When the neutral indium vacancy (site 1 of 4) in In4Ga2P3Sb3 (space group P1) (36-atom cell, μ_i = μ_i(pure element)) is calculated with DFT (PBEsol), the defect formation energy is 2.06 eV.

When the neutral indium vacancy (site 6 of 7) in In7As6Sb (space group P1) (28-atom cell, μ_i = μ_i(pure element)) is calculated with PET-OMat-S (machine-learned potential), the defect formation energy is 2.44 eV.

We ran PET-OMAD-S (machine-learned potential) on a neutral Nb-on-Ti antisite in TiNbMoGa (space group P4mm) (32-atom cell, from the pure elements) and found that its defect formation energy is 0.47 eV.

We ran SevenNet-0 (machine-learned potential) on the neutral gold vacancy in RhAuCu2 (space group P4/mmm) (32-atom cell, μ_i = μ_i(pure element)) and found that its defect formation energy is 0.36 eV.

When a neutral titanium-on-gold antisite defect (next to 8 Au, 2 Ti and 2 Zr) in ZrTiAu6 (space group C2/m) (32-atom cell, μ_i = μ_i(pure element)) is calculated with DFT (PBEsol), the defect formation energy is 0.12 eV.

We ran r2SCAN meta-GGA on a neutral Ga vacancy (site 2 of 2) in GaAl3As4 (space group R3m) (48-atom cell, from the pure elements) and found that its defect formation energy is 4.02 eV.

When the neutral tin vacancy (8-fold site) in Hf5Sn4 (space group P63/mcm) (Hf-rich environment, 36 atoms per supercell) is calculated with r2SCAN meta-GGA, the defect formation energy is -0.24 eV.

We ran DFT-LDA on neutral interstitial oxygen in Mg2Ru2P (space group C2/m) (30-atom cell, μ_i = μ_i(pure element)) (remark: doubtful: it includes the strain energy of another functional's geometry) and found that its defect formation energy is -2.96 eV.

We ran PET-MAD-S 1.6+D3(BJ) (machine-learned potential) on the neutral bismuth vacancy (site 1 of 5) in Bi5SbTe9 (space group P3m1) (45-atom cell, μ_i = μ_i(pure element)) and found that its defect formation energy is 2.24 eV.

When a neutral Zr vacancy in Ba2ZrPdO6 (space group Fm-3m) (40-atom cell, from the pure elements) is calculated with N12, the defect formation energy is 13.72 eV.

When the neutral sulfur vacancy in rock-salt lanthanum monosulfide (space group Fm-3m) (S-rich environment, 32 atoms per supercell) is calculated with DFT (PBEsol), the defect formation energy is 4.94 eV.

We ran r2SCAN meta-GGA on neutral interstitial rubidium in CsRbPdS2 (space group Imm2) (35-atom cell, μ_i = μ_i(pure element)) and found that its defect formation energy is 1.70 eV.